We ran WC on Mo2Mn2CrFe (C2/m, #12) and found that its average DOS within approximately ±0.4 eV of the Fermi level is 1.278 states/eV per atom.

We ran GGA-PBEsol on NbRuIr2 (P4/mmm) and found that its average DOS within approximately ±0.4 eV of the Fermi level is 0.680 states/eV per atom.

When Hf6MnAs2 (P31m, #157) is calculated with GGA-PBEsol, the average DOS within approximately ±0.4 eV of the Fermi level is 0.807 states/eV per atom, the degree of spin polarisation around EF is -0.57 % and the max. atomic spin moment ms is 0.718 Bohr magnetons.

We ran WC on Ta substituting for Sc in Sc2TiNbGe2 (P-4m2) (1 in 8) and found that its average DOS within approximately ±0.4 eV of the Fermi level is 0.747 states/eV per atom.

When Pt2Si (P-62m, #189) is calculated with GGA-PBEsol (remark: doubtful), the average DOS within approximately ±0.4 eV of the Fermi level is 0.230 states/eV per atom.

We ran GGA-PBEsol on Ti3Mo2Pt (Cmmm, #65) and found that its average DOS within approximately ±0.4 eV of the Fermi level is 0.822 states/eV per atom, its polycrystalline shear modulus in the Voigt-Reuss-Hill approximation is 69.32 GPa, its aggregate Young's modulus Y (VRH) is 186.4 GPa, its VRH Poisson's ratio is 0.344, its speed of sound (longitudinal, polycrystalline) is 5.489 km s⁻¹ and its isotropic aggregate VS is 2.674 km s⁻¹.

We ran GGA-PBEsol on Sc6CuAuAl4 (I4/mmm, #139) and found that its average DOS within approximately ±0.4 eV of the Fermi level is 0.711 states/eV per atom, its polycrystalline shear modulus in the Voigt-Reuss-Hill approximation is 41.51 GPa, its aggregate Young's modulus Y (VRH) is 107.7 GPa, its max. Γ phonon freq. (computed cell) is 334.7 1/cm, its VRH Poisson's ratio is 0.298 and its speed of sound (longitudinal, polycrystalline) is 5.496 km s⁻¹.

We ran GGA-PBEsol on germanium on the rhodium site in B2 RhAl (Pm-3m, #221) (1/32 substitution) and found that its average DOS within approximately ±0.4 eV of the Fermi level is 0.331 states/eV per atom.

We ran BEEF-vdW on manganese on the cobalt site (site 1 of 3) in Sc6IrCo5 (C2/m, #12) (1/15 substitution) and found that its average DOS within approximately ±0.4 eV of the Fermi level is 0.549 states/eV per atom, its degree of spin polarisation around EF is -0.14 %, its total magnetic moment per cell is 4.451 Bohr magnetons and its max. atomic spin moment ms is 2.502 Bohr magnetons.

We ran r²SCAN on Hf4Zn5GaAl6 (Cm, #8) (small pair separation) (remark: doubtful: the average over energy may be far from the value at the Fermi level itself, and can even change the other way) and found that its average DOS within approximately ±0.4 eV of the Fermi level is 0.257 states/eV per atom.

When gold on the cobalt site (next to 6 Co and 6 Ru) in Ru2IrCo2 (R3m, #160) (25% Au substitution) is calculated with LDA, the average DOS within approximately ±0.4 eV of the Fermi level is 1.307 states/eV per atom, the degree of spin polarisation around EF is -4.03 % and the max. atomic spin moment ms is 0.973 Bohr magnetons.

When PdPt3Ge2 (Pmc21) is calculated with HSE, the average DOS within approximately ±0.4 eV of the Fermi level is 0.147 states/eV per atom.

When a neutral vacant zirconium site (13-fold site) in Zr2Nb (P4/nmm, #129) (24-atom host supercell) is calculated with SG4, the average DOS within approximately ±0.4 eV of the Fermi level is 1.446 states/eV per atom.

When Fe6GaAl (P4/mmm, #123) is calculated with r2SCAN+rVV10, the average DOS within approximately ±0.4 eV of the Fermi level is 0.437 states/eV per atom, the degree of spin polarisation around EF is -45.65 % and the max. atomic spin moment ms is 2.572 Bohr magnetons.

When a neutral hydrogen interstitial defect in L21 ZrAu2In (32-atom host supercell) is calculated with r2SCAN+D3(BJ)-ATM, the average DOS within approximately ±0.4 eV of the Fermi level is 0.348 states/eV per atom.

We ran PBEsol+U on Ru substituting for Ni (site 1 of 2) in La4Ni3O8 (I4/mmm) (1 in 6) and found that its average DOS within approximately ±0.4 eV of the Fermi level is 0.169 states/eV per atom, its degree of spin polarisation around EF is -48.60 %, its total magnetic moment per cell is 6.81 Bohr magnetons and its max. atomic spin moment ms is 1.340 Bohr magnetons.

When Ti6MnIn2 (P-62m) is calculated with r²SCAN, the average DOS within approximately ±0.4 eV of the Fermi level is 1.026 states/eV per atom.

When a neutral vacant selenium site in La2PtSe (P63/mmc, #194) (32-atom host supercell) is calculated with GGA-PBEsol, the average DOS within approximately ±0.4 eV of the Fermi level is 0.700 states/eV per atom.

We ran r²SCAN on Nb4Mo5 (I4/mmm, #139) and found that its average DOS within approximately ±0.4 eV of the Fermi level is 0.577 states/eV per atom.

We ran r²SCAN on Cu3SbTe4 (I-42m, #121) and found that its average DOS within approximately ±0.4 eV of the Fermi level is 0.353 states/eV per atom.

We ran HISS on Cu5Hg2Ga (Fmmm) and found that its average DOS within approximately ±0.4 eV of the Fermi level is 0.187 states/eV per atom.

We ran MS-B86bl on IrPd7 (Fm-3m, #225) and found that its average DOS within approximately ±0.4 eV of the Fermi level is 1.539 states/eV per atom.

When phosphorus on the nitrogen site in YZr4N4 (I4/m, #87) (1/16 substitution) is calculated with LDA, the average DOS within approximately ±0.4 eV of the Fermi level is 0.352 states/eV per atom.

We ran HSE on Ru2RhAl3 (P4/mmm, #123) and found that its average DOS within approximately ±0.4 eV of the Fermi level is 0.418 states/eV per atom.

When a neutral vacant beryllium site (10-fold site) in Be17Hf2 (R-3m, #166) (38-atom host supercell) is calculated with HSE, the average DOS within approximately ±0.4 eV of the Fermi level is 0.151 states/eV per atom.

When a neutral Ga-on-Mn antisite in MnCo3Ga2 (Cmmm) (24-atom cell) is calculated with r²SCAN, the average DOS within approximately ±0.4 eV of the Fermi level is 0.629 states/eV per atom, the degree of spin polarisation around EF is 2.98 %, the total magnetic moment per cell is 17.76 Bohr magnetons and the max. atomic spin moment ms is 3.399 Bohr magnetons.

We ran optB88-vdW on a neutral vacant phosphorus site (9-fold site) in ScNi6P4 (P-6m2, #187) (33-atom host supercell) and found that its average DOS within approximately ±0.4 eV of the Fermi level is 0.560 states/eV per atom.

When In substituting for Re in a sheet of ZrReSe4 (1 in 6) is calculated with r²SCAN, the average DOS within approximately ±0.4 eV of the Fermi level is 0.405 states/eV per atom.

When CaMg5Sn6 (C2/m, #12) is calculated with r²SCAN, the average DOS within approximately ±0.4 eV of the Fermi level is 0.391 states/eV per atom.

When O substituting for N in Mn6FeGaN2 (Fm-3m) (1 in 8) is calculated with GGA-PBEsol, the average DOS within approximately ±0.4 eV of the Fermi level is 0.946 states/eV per atom, the degree of spin polarisation around EF is -5.31 %, the total magnetic moment per cell is 2.352 Bohr magnetons and the max. atomic spin moment ms is 2.513 Bohr magnetons.

Measurements on Mn3Pt (Pm-3m) find an ordered moment of 3 μB (cubic, for Mn, 77 K). We ran GGA-PBEsol on Cu3Au-type Mn3Pt and found that its average DOS within approximately ±0.4 eV of the Fermi level is 1.326 states/eV per atom, its degree of spin polarisation around EF is 10.09 % and its max. atomic spin moment ms is 0.570 Bohr magnetons.

When A15-type V3Ge is calculated with LDA, the average DOS within approximately ±0.4 eV of the Fermi level is 1.323 states/eV per atom.